First-principles data

Crystal & System & Theory & Remark & Result \\
\hline
a-GaZnO (Ga:Zn = 2:1) & O atom (of a hydroxyl; neighbours Zn at 1.91 Å (which has 4 O), Ga at 2.03 Å (5 O); H at 0.974 Å; 0.97 Å from the defect) at interstitial H (charge +1; as a hydroxyl; nearest metals Zn at 2.4 Å, Zn at 2.5 Å, Ga at 2.6 Å, Zn at 2.7 Å and Ga at 3.0 Å) & LAK with a full core hole on r2SCAN geometries & such values missed their lab check; a learned potential made the glass; includes a lasting rearrangement of the glass & O K-edge absorption onset shift relative to the same atom without the defect 1.36 eV; O K-edge XAS centroid shift vs. the same atom in the defect-free structure 0.58 eV \\
amorphous In-Ga oxide (In:Ga = 2:1) & O atom (neighbours In at 2.02 Å (which has 5 O), In at 2.05 Å (5 O), In at 2.19 Å (6 O); 2.14 Å from the defect) at an O vacancy (charge +2; the missing O was bonded to 4 In; nearest metals In at 2.3 Å, In at 2.3 Å, In at 2.5 Å, In at 2.7 Å and Ga at 3.8 Å) & LAK with a full core hole on r2SCAN geometries & such values missed their lab check; a learned potential made the glass & O K-edge absorption onset shift relative to the same atom without the defect -0.97 eV; O K-edge XAS centroid shift vs. the same atom in the defect-free structure -0.13 eV \\
a-GaZnO (Ga:Zn = 5:1) & O atom (neighbours Ga at 1.78 Å (which has 4 O), Zn at 1.95 Å (5 O), Zn at 1.97 Å (4 O); 3.54 Å from the defect) at an O vacancy (charge 0; the missing O was bonded to 3 Ga and 1 Zn; nearest metals Ga at 1.6 Å, Ga at 1.8 Å, Ga at 2.1 Å, Zn at 2.7 Å and Ga at 3.5 Å) & LAK with a full core hole on r2SCAN geometries & such values missed their lab check; a learned potential made the glass & O K-edge absorption onset shift relative to the same atom without the defect -0.06 eV; O K-edge XAS centroid shift vs. the same atom in the defect-free structure 0.02 eV \\
a-InZnO (In:Zn = 2:1) & O atom (neighbours In at 2.10 Å (which has 5 O), In at 2.12 Å (4 O), Zn at 2.18 Å (4 O), In at 2.27 Å (5 O); 2.89 Å from the defect) at an O vacancy (charge 0; the missing O was bonded to 3 In and 1 Zn; nearest metals In at 1.2 Å, In at 2.2 Å, In at 2.4 Å, Zn at 2.6 Å and In at 3.6 Å) & LAK with a full core hole on r2SCAN geometries & such values missed their lab check; a learned potential made the glass; it may ionize in a larger cell & O K-edge absorption onset shift relative to the same atom without the defect -0.01 eV; O K-edge XAS centroid shift vs. the same atom in the defect-free structure -0.10 eV \\
amorphous In-Ga-Zn-O (In:Ga:Zn = 1:1:2) & O atom (of those within 4 Å) whose 1s level changes most at an O vacancy (charge 0) & LAK with a full core hole on r2SCAN geometries & such values missed their lab check; a learned potential made the glass; some sites may ionize in a larger cell; some sites aren't minima in HSE06; some sites include a lasting rearrangement of the glass & O K-edge XAS onset shift vs. the same atom without the defect (mean of 32 sites) -0.16 eV; change in onset energy of an atom's O K-edge absorption on introducing the defect, lowest of 32 sites -0.78 eV; ΔE$_{onset}$ (O K-edge XAS, same atom with defect minus without, max over 32 sites) 0.71 eV; site-to-site variation in the shift of the oxygen K-edge onset (1σ, 32 sites) 0.36 eV; avg. O K-edge XAS ΔE$_{onset}$ (4 sites bonded to 2 Ga + 1 Zn, ref. same atom without defect) -0.12 eV; avg. O K-edge XAS ΔE$_{onset}$ (3 sites bonded to 1 Ga + 3 Zn, ref. same atom without defect) -0.11 eV \\
a-InGaZnO$_{4}$ at a low density of 5.24 g/cm³ & O atom (neighbours Ga at 1.87 Å (which has 4 O), Zn at 1.89 Å (3 O), Zn at 2.06 Å (4 O), Zn at 2.12 Å (4 O); 3.26 Å from the defect) at an O vacancy (charge +2; the missing O was bonded to 2 Ga and 2 Zn; nearest metals Zn at 1.8 Å, Zn at 2.5 Å, Ga at 2.5 Å, Ga at 2.6 Å and Zn at 3.5 Å) & r2SCAN with half a core hole & such values missed their lab check; a learned potential made the glass; includes a lasting rearrangement of the glass & O K-edge absorption onset shift relative to the same atom without the defect -0.08 eV; O K-edge XAS centroid shift vs. the same atom in the defect-free structure 0.38 eV \\
amorphous In-Ga-Zn-O (In:Ga:Zn = 2:1:3) & O atom (of a hydroxyl; neighbours In at 2.12 Å (which has 4 O), In at 2.32 Å (5 O), In at 2.60 Å (6 O); H at 0.973 Å; 0.97 Å from the defect) at interstitial H (charge +1; as a hydroxyl; nearest metals In at 2.5 Å, In at 2.7 Å, In at 2.8 Å, Zn at 2.9 Å and Zn at 3.1 Å) & r2SCAN with half a core hole & such values missed their lab check; a learned potential made the glass & O K-edge absorption onset shift relative to the same atom without the defect 2.25 eV; O K-edge XAS centroid shift vs. the same atom in the defect-free structure 1.40 eV \\
a-InZnO (In:Zn = 1:2) & O atom (of a hydroxyl; neighbours Zn at 2.02 Å (which has 4 O), In at 2.16 Å (5 O), In at 2.34 Å (6 O); H at 1.010 Å; 1.01 Å from the defect) at interstitial H (charge +1; as a hydroxyl; nearest metals Zn at 2.4 Å, Zn at 2.6 Å, Zn at 2.6 Å, In at 2.7 Å and In at 2.8 Å) & r2SCAN with a full core hole & such values missed their lab check; a learned potential made the glass & O K-edge absorption onset shift relative to the same atom without the defect 1.51 eV; O K-edge XAS centroid shift vs. the same atom in the defect-free structure 1.08 eV \\